Simulation summary

compound & system & method & d(Ti–O) for the bond to the leaving group [Å] & imaginary frequency magnitude [cm^-1] & Ti···O distance for the bond being formed [Å] & angle between the forming bond and the leaving-group bond [°] \\
\hline
the second transition state in the aqueous cleavage of the Ti-O bond of Ti(OH)3-OTi(OH)3 (a cluster model of TiO2) by H3PO4 & no further explicit waters, etchant at 1 mol/L, a path on which the metal first binds the new group; at this point: Ti-O forms & B3LYP-D4/C-PCM & 1.845 & 69 & 2.859 & 85 \\